First-principles data

With r2SCAN+rVV10, we obtain for a single Ag adatom on Au(111) under 3% of biaxial compression a minimum adatom–Au distance in the ground-state adsorption geometry of 2.72 angstrom, a vertical adatom height in the most favourable adsorption site, referenced to the clean surface's outermost atom of 2.13 angstrom, a Bader charge at the most stable site of 0.29 e, an absolute Hirshfeld spin moment of the adatom at its most stable site of 0.00 Bohr magnetons and a hcp-hollow energy minus fcc-hollow energy of 0.001 eV.